Calculations on FeGaAl (I4mm) (at 6 GPa) with PBE0 yield a computed band gap of 1.82 eV.
Calculations on Pt5Au (Cmmm) with LAK yield a computed band gap of 0.00 eV.
Calculations on AuZrPO₅ (C2/c, no. 15) with mBJ yield a computed band gap of 2.94 eV.
With DFT-PBEsol, we obtain for Au9In3Bi2Sb (R3) (at 4 GPa) a computed band gap of 0.00 eV.
With hybrid DFT (HSE06), we obtain for Zr₂AlB (R3̄m, no. 166) a computed band gap of 0.00 eV.
Calculations on Sr₄GeS₅ (I4/m, no. 87) with DFT-PBEsol yield a computed band gap of 1.88 eV.
Calculations on COTe (R3m, no. 160) with r2SCAN+rVV10 yield a computed band gap of 2.93 eV.
Calculations on SrMg₂Ag₄ (I4/mmm, no. 139) with DFT (r2SCAN) yield a computed band gap of 0.00 eV.
With LC-ωPBE, we obtain for Ti₂RuNiBi₂ (I4̄2d, no. 122) a computed band gap of 4.43 eV.
With PBE0, we obtain for CaO (calcium oxide) (uniaxial ε_[110] = +2.4%, ε_⊥ = 0) a computed band gap of 5.98 eV. In the lab, unstrained CaO (Fm-3m) shows a band gap of 6.9 eV (direct, optical).
Calculations on Ta3NbW2Co2 (Pmm2) (on the lattice of Ta3NbW2Ru2) with HSE12s yield a computed band gap of 0.00 eV.
Calculations on ZrTiSi4 (P-1) (+3% shear strain between [100] and [010]) with hybrid DFT (HSE06) yield a computed band gap of 0.00 eV.